Computed values

revTPSS run on TaPt9Pb2 (P-3m1) finished: E_f = -0.3 eV per atom
the study of a defect (r2SCAN, against HSE06's band edges) run on triclinic Hf₇TiO₁₆ (P1), Ni in an interstitial position finished: defect formation energy E_f (E_F at midgap, most favorable chemical potentials) = 1.45 eV, formation energy of interstitial Ni at mid-gap, referenced to elemental Ni = 1.45 eV
r²SCAN run on PrLuO2I2 (P4mm) (remark: 4f moments left out) finished: net spin moment = 0.0 μB per atom
r2SCAN+rVV10 run on Sr2LaAlO5 (Ima2) finished: E_f = -3.4 eV per atom
r²SCAN run on tetragonal WMo₂N₃ (P4/mmm) finished: modulus of rigidity = 220 GPa, Young modulus = 544 GPa
r2SCAN+rVV10 run on orthorhombic AlGe₂As (Pmn2₁) finished: E_f = -0.2 eV per atom
r2SCAN+rVV10 run on tetragonal CsCuMoTe₄ (I4̄) finished: ρ = 5.66 g/cm3, energy above the convex hull of competing phases = 77 meV atom⁻¹, cohesive energy E_c = 3.40 eV per atom
an optimally tuned hybrid (PBE-based) run on Ga2Al4O9 (P-3c1) finished: tuned fraction of short-range exact exchange = 31.7 %, spread of the Wannier function used for tuning = 0.90 Å²
r2SCAN+rVV10 run on trigonal Sc₅SnB₈Sb (P3m1) finished: volume = 13 Å3/atom
G0W0 with the Bethe-Salpeter equation (from r2SCAN) run on monoclinic Mg₄CdO₅ (C2/m) finished: lowest direct exciton energy (G0W0+BSE) = 5.45 eV, computed exciton binding energy included in the optical gap = 0.51 eV
r²SCAN run on Hg2Ta2O7 (Imma) finished: ρ = 10.08 g/cm3, energy above the convex hull of competing phases = 37 meV atom⁻¹, cohesive energy E_c = 5.45 eV per atom
r²SCAN run on GdHfO2N (Pnma) finished: compression modulus = 197 GPa
r²SCAN run on Ti2MnFe (Fm-3m), no spin finished: computed band-gap energy = 0.0 eV
HSE run on monoclinic TmMg₂SbN₄ (P2/c) (remark: 4f levels left out) finished: computed E_g (direct) = 3.27 eV, bandgap calculated with spin–orbit coupling (SOC) = 3.26 eV
r2SCAN+U ΔSCF run on tetragonal NaLa(CN₂)₂ (I422) finished: Stokes shift ΔS for Ce³⁺ ions = 0.16 eV
r²SCAN run on CsLaIr4Ge2Si2 (P4/mmm), (001) surface finished: WF = 1.0 eV
r2SCAN+rVV10 run on monoclinic RhAsSe (P2₁) finished: E_f = -0.7 eV per atom
r²SCAN run on Ni2HfRe3O12 (Cmmm) finished: E_f = -1.9 eV per atom
r²SCAN run on rhombohedral Li₃Ti₃V₅Co₈Si₈ (R3m), (101̄1) surface, non-spin-polarized finished: surface formation energy = 2.1 J m-2
r2SCAN+rVV10 run on monoclinic NaScTi₂Se₂S₄ (C2/m) finished: volume = 23 Å3/atom
r²SCAN run on monoclinic Zn₂₄S₂₃ (Pm) finished: volume = 20 Å3/atom
r²SCAN run on tetragonal Ca₃Hf₇C₇O₃ (P4/mmm) finished: modulus of rigidity = 148 GPa, Young modulus = 352 GPa
GGA-PBEsol run on hexagonal TiW₂C₃ (P6₃/mmc) finished: volume = 10 Å3/atom
r2SCAN+rVV10 run on Na2CdTiSe4 (Pc), (010) surface finished: ionization potential (IP) = 5.5 eV
r2SCAN+rVV10 run on CsSc5Hf2Se6S6 (C2/m) finished: compression modulus = 34 GPa
r²SCAN run on Sm2BeGa2O7 (P-421m) finished: volume = 12 Å3/atom
r2SCAN+rVV10 run on KNbSe2 (P21/m), (10-1) surface finished: WF = 3.3 eV
r²SCAN run on monoclinic K₅Au₃Hf₄O₁₂ (C2/m) finished: compression modulus = 92 GPa
r²SCAN run on orthorhombic Fe₃GaB₄ (Pmmm) finished: maximum atomic magnetic moment μ_max = 2.30 Bohr magnetons, magnetic polarization J = 0.92 T, magnitude of the spin polarization at the Fermi level = 2 %, energy advantage of parallel spin alignment over the best alternative arrangement = 18 meV per magnetic atom
r²SCAN run on tetragonal CaCu₂SiS₄ (I4̄2m), (001) surface finished: ionization potential (IP) = 5.5 eV
r²SCAN run on orthorhombic Ba₇Ge₂S₆ (Imm2) finished: E_f = -2.0 eV per atom
HSE06, as a correction to r2SCAN run on hexagonal YAlO₃ (P6₃cm), (112̄0) surface finished: HSE06 electron affinity = 1.15 eV, IP_HSE06 = 6.84 eV